Calculated properties

compound, space group, case, functional, result
Ru2CoPt4Al, P4/mmm, on the lattice of Ru2CoPt4Cu, HSE06 hybrid DFT, density of states within about 0.2 eV of the Fermi level 0.521 states/eV per atom; spin polarisation near the Fermi level 19.93 %; largest spin moment on one atom 2.482 μB
Ti₂SnSe₆, No. 162, strained +1.2% in shear between [112̄0] and [11̄00], DFT-LDA, density of states within about 0.2 eV of the Fermi level 0.383 states/eV per atom
ScPt5Sb, P4/mmm, -, GGA-PBEsol, density of states within about 0.2 eV of the Fermi level 0.165 states/eV per atom
VCrMoMn, No. 131, -, GGA-PBEsol, density of states within about 0.2 eV of the Fermi level 0.689 states/eV per atom; spin polarisation near the Fermi level -9.76 %; largest spin moment on one atom 0.456 μB
RhPtAgAl, No. 216, at 15 GPa, GGA-PBEsol, density of states within about 0.2 eV of the Fermi level 0.587 states/eV per atom; mean Fermi velocity 4.362 10⁵ m/s
Mn₂NiAl₃, No. 123, -, GGA-PBEsol, density of states within about 0.2 eV of the Fermi level 0.494 states/eV per atom; spin polarisation near the Fermi level -28.86 %; shear modulus (Hill average) 85.11 GPa; Young's modulus (Hill average) 214.6 GPa; elastic constant C11 283.4 GPa; elastic constant C12 79.11 GPa
Mg₂Ir₂Ga₃, No. 12, "biaxially strained by +2.4% in the (001) plane, cell otherwise fixed", mBEEF, density of states within about 0.2 eV of the Fermi level 0.385 states/eV per atom
SrIrPb, No. 129, at 4 GPa, r2SCAN meta-GGA, density of states within about 0.2 eV of the Fermi level 0.517 states/eV per atom
FePt₆Ni, No. 123, "(001) biaxial strain, ε = -1%", r2SCAN meta-GGA, density of states within about 0.2 eV of the Fermi level 0.828 states/eV per atom; largest spin moment on one atom 3.592 μB
Fe₃Cd₂B₂, No. 65, -, r2SCAN meta-GGA, density of states within about 0.2 eV of the Fermi level 0.525 states/eV per atom; spin polarisation near the Fermi level -35.73 %; largest spin moment on one atom 2.986 μB
ZnSb₂, No. 164, -, GGA-PBEsol, density of states within about 0.2 eV of the Fermi level 0.423 states/eV per atom; mean Fermi velocity 8.794 10⁵ m/s
LaNiO₃, No. 167, -, TPSS, density of states within about 0.2 eV of the Fermi level 0.324 states/eV per atom